Task: estimate the DFT (PBEsol) result for AgPt3Ru2 (P4/mmm).
Answer: mean atomic volume 14.7 A^3/atom

Task: estimate the DFT (PBEsol) result for AuLiP2 (C2/m).
Answer: mean atomic volume 18.4 A^3/atom